First-principles data

| Formula | Space group | Case | Method | Remark | Specific surface energy [J m-2] | experimental value |
|---|---|---|---|---|---|---|
| orthorhombic HgS2TeZn2 | Imm2, orthorhombic | (100) face, t_film = 8.0 Å | r2SCAN+SOC | doubtful: it includes the strain energy of another functional's geometry | 0.26 | - |
| orthorhombic AlPt4Sc2Si | Amm2, orthorhombic | (010) face, t_film = 5.3 Å | DFT-PBEsol | - | 1.97 | - |
| orthorhombic GaYZr2 | Cmcm, orthorhombic | (001) face, t_film = 8.3 Å | DFT-r2SCAN | - | 1.43 | - |
| orthorhombic AlRu6Ti5 | Immm, orthorhombic | (001) face, t_film = 12.9 Å | r2SCAN+SOC | doubtful: it includes the strain energy of another functional's geometry | 2.92 | - |
| monoclinic Pd5Pt | C2/m, monoclinic | (100) face, t_film = 9.0 Å | DFT-PBEsol | - | 1.70 | - |
| tetragonal AgCa2 | I4/mmm, tetragonal | (100) face, t_film = 9.2 Å | r2SCAN+SOC | doubtful: it includes the strain energy of another functional's geometry | 0.75 | - |
| HT-TiPtGe | Pnma | (001) surface, 7.5 Å film | DFT-HSE06 | doubtful: it includes the strain energy of another functional's geometry | 2.16 | - |
| tetragonal AlAu8 | I4/mmm, tetragonal | (101) face, t_film = 14.4 Å | BEEF-vdW | doubtful: it includes the strain energy of another functional's geometry | 0.85 | - |
| orthorhombic Ir5V | Cmmm, orthorhombic | (100) face, t_film = 3.8 Å | HSE12+SOC | doubtful: it includes the strain energy of another functional's geometry | 3.43 | - |
| hexagonal Ba3Sr | P-6m2, hexagonal | (11-20) face, t_film = 4.3 Å | HSEsol | doubtful: it includes the strain energy of another functional's geometry | 0.37 | - |
| TaWN | P3m1 | (11-20) surface, 6.1 Å film | DFT-r2SCAN | - | 2.16 | - |
| CdHg2ZnS4 | I-42m | (100) surface, 11.5 Å film | r2SCAN+SOC | doubtful: it includes the strain energy of another functional's geometry | 0.69 | - |
| monoclinic O3Y2 | C2/m, monoclinic | (001) face, t_film = 14.0 Å | HISS | doubtful: it includes the strain energy of another functional's geometry | 2.54 | O3Y2 (monoclinic, C2/m): mean surface energy = 2.78 J/m² (surface enthalpy) |
| BaScCuSe3 | P21/m | (010) surface, 6.0 Å film | r2SCAN+D3(BJ)+SOC | doubtful: it includes the strain energy of another functional's geometry | 0.86 | - |
| orthorhombic AlGaLaZn2 | Imm2, orthorhombic | (100) face, t_film = 10.5 Å | mBEEF | doubtful: it includes the strain energy of another functional's geometry | 1.23 | - |
| hexagonal Al3Nb2Rh | P63/mmc, hexagonal | (10-10) face, t_film = 4.5 Å | DFT-HSE06 | doubtful: it includes the strain energy of another functional's geometry | 2.12 | - |
| CuZrF6 | C2/m | (001) surface, 12.4 Å film | DFT-HSE06 | doubtful | 0.17 | - |
| trigonal AlSi2Y | P-3m1, trigonal | (10-11) face, t_film = 13.5 Å | MACE-MPA-0 (machine-learned potential) | - | 1.36 | - |
| Ba3Ag2Zn4 | C2/m | (001) surface, 8.9 Å film | PET-OMAD-S (machine-learned potential) | - | 0.43 | - |
| cubic Al2MnV | F-43m, cubic | (110) face, t_film = 8.3 Å | DFT-HSE06 | doubtful: it includes the strain energy of another functional's geometry | -0.64 | - |
| trigonal N2PU2 | P-3m1, trigonal | (10-11) face, t_film = 8.7 Å | optPBE-vdW | doubtful: it includes the strain energy of another functional's geometry | 1.98 | - |
| tetragonal CoNi2V3 | P4/mmm, tetragonal | (110) face, t_film = 3.5 Å | DFT-r2SCAN | - | 2.84 | - |
| tetragonal CuNi5 | P4/mmm, tetragonal | (101) face, t_film = 4.8 Å | PET-OMat-S (machine-learned potential) | - | 2.27 | - |
| Ni3Cu | C2/m | (010) surface, 3.7 Å film | DFT-PBEsol | - | 2.51 | - |
| InLiO6Si2 clinopyroxene | - | (001) face, t_film = 5.1 Å | DFT-HSE06 | - | 1.30 | - |
| cubic CaIrY | F-43m, cubic | (110) face, t_film = 11.9 Å | N12-SX | doubtful: it includes the strain energy of another functional's geometry | 0.95 | - |
| triclinic CKN6O2 | P-1, triclinic | (010) face, t_film = 12.1 Å | DFT-HSE06 | - | 0.08 | - |
| tetragonal Nb7Ru | I4/mmm, tetragonal | (100) face, t_film = 4.6 Å | HSE12s | doubtful: it includes the strain energy of another functional's geometry | 2.52 | - |
| monoclinic AgCaS3Y | P21/m, monoclinic | (100) face, t_film = 14.6 Å | DFT-HSE06 | - | 0.84 | - |
| tetragonal Al4NiPtRu2 | P4mm, tetragonal | (110) face, t_film = 10.6 Å | DFT-HSE06 | doubtful: it includes the strain energy of another functional's geometry | 2.00 | - |
| C14 Laves phase ScTc2 | P63/mmc | (10-10) surface, 13.5 Å film | WC | doubtful: it includes the strain energy of another functional's geometry | 2.33 | - |
| orthorhombic GaPtSc | Pnma, orthorhombic | (010) face, t_film = 6.5 Å | DFT-r2SCAN | - | 1.68 | - |